{"compound": "PdNiPtSi2", "space_group": "Pmc21", "system": "(100) biaxial strain, ε∥ = +2.4%, ε⊥ = 0", "method": "HSE06", "computed band gap [eV]": 0.00}
{"compound": "Mg2Pd2TeSeO12", "space_group": "C2", "method": "HSE03", "remark": "doubtful", "hole eff. mass (directional harmonic avg.) [m₀]": 2.552}
{"compound": "Ba2TlVO6", "space_group": "R-3", "method": "HSE06", "remark": "doubtful", "computed minimum direct band gap [eV]": 2.780, "hole eff. mass (directional harmonic avg.) [m₀]": 0.708}
{"compound": "USbBi", "space_group": "P4/nmm", "system": "+1.2% biaxial strain in the (100) plane", "method": "SevenNet-0 (machine-learned potential)", "E_strained − E_unstrained [meV per atom]": 1.016, "⟨σ∥⟩ (tension positive) [GPa]": 0.493}
{"compound": "HfMo2VN4", "space_group": "Cm", "method": "r²SCAN", "computed band gap [eV]": 0.00}
{"compound": "Fe3Pd3Mn2", "space_group": "Pmmm", "system": "+1.6% (001) biaxial strain", "method": "PBEsol", "remark": "not the ground state", "average volume per atom [Å³ per atom]": 13.4}
{"compound": "Co3Fe5", "space_group": "Pmm2", "method": "r²SCAN", "enthalpy of formation [eV per atom]": 0.07}
{"compound": "PtNi3Si2", "space_group": "P-6m2", "system": "under 4.5 GPa pressure", "method": "PBEsol", "electronic DOS in a window of about ±0.2 eV centered on the Fermi energy [states/eV per atom]": 0.541}